Computed values

At the HSE06 hybrid DFT level, Sc$_2$GeO$_2$ (I4/mmm, #139) shows a density of states N(E) averaged over approximately E$_F$ ± 0.4 eV of 0.162 states/eV per atom.